DFT results

Crystal & System & Method & Remark & Work function φ [eV] \\
\hline
ZrMoS4 & atomically thin sheet, +1% equibiaxial in-plane strain & PBEsol & - & 6.16 \\
HfTaS2Te2 & sheet, +1% biaxial strain in its plane & PBEsol & - & 4.62 \\
SnSTe & atomically thin sheet & PBEsol & doubtful & 4.97 \\
HfVSe4 & atomically thin sheet, uniaxial ε = +1% along the shortest lattice translation & PBEsol & - & 5.38 \\
GeSc2Te4 & atomically thin sheet & r2SCAN & doubtful & 4.87 \\
BiInTe3 & atomically thin sheet & LDA & - & 5.58 \\
TiSSe & atomically thin sheet & PBE & doubtful & 5.40 \\
VSnSe4 & atomically thin sheet & WC & - & 5.44 \\
LaI2 & sheet & PBEsol & - & 3.88 \\
Mo2GeO2 & atomically thin sheet & PBEsol & - & 4.76 \\
AgTa2S4 & atomically thin sheet & PBEsol & - & 5.63 \\
MoReSe3S & atomically thin sheet & LDA & - & 4.51 \\
NiO & atomically thin sheet, -2.4% in-plane uniaxial strain perpendicular to the shortest lattice vector & RPBE & - & 4.41 \\
GeBi2S4 & sheet & PBE & doubtful & 6.18 \\
In2GaSe4 & atomically thin sheet, -1.5% equibiaxial in-plane strain & RPBE & doubtful & 3.92 \\
ZrTe2 & atomically thin sheet, uniaxial ε = +0.5% along the shortest lattice translation & PBEsol & - & 4.95 \\
NbWTe4 & atomically thin sheet, uniaxial ε = +3% along the shortest lattice translation & PBEsol & - & 5.06 \\
ZrSnSe4 & atomically thin sheet, -0.8% equibiaxial in-plane strain & PBEsol & - & 5.67 \\
HfSe2 & atomically thin sheet, with the lattice vectors of TiSe2 & WC & doubtful & 5.19 \\
WMoO6 & sheet & PBEsol & doubtful & 7.94 \\
TiSnSe4 & sheet & HSE06 & doubtful: this k-mesh is coarse for a metal & 5.92 \\
GeSb2S4 & atomically thin sheet, with the lattice vectors of GeSb2Se4 & rev-vdW-DF2 & doubtful & 5.44 \\
CuCrO4 & atomically thin sheet & WC & - & 7.10 \\
WTe2 & atomically thin sheet, +1.6% equibiaxial in-plane strain & PBE & - & 4.46 \\
TaWTe4 & sheet & r2SCAN & - & 5.00 \\
SnIn2Te4 & atomically thin sheet & LDA & - & 5.11 \\
SnMoS4 & atomically thin sheet & r2SCAN & - & 6.16 \\
Zn3FeBr8 & atomically thin sheet & LDA & - & 5.41 \\
TiSTe & atomically thin sheet, -0.75% in-plane uniaxial strain perpendicular to the shortest lattice vector & rSCAN & - & 5.14 \\
Nb2SeTe3 & atomically thin sheet & PBEsol & - & 5.12 \\
NbWS4 & sheet, -2% uniaxial strain in its plane, at right angles to a shortest lattice vector & PBE & - & 5.85 \\
HfTiSe4 & atomically thin sheet & LDA & doubtful & 5.57 \\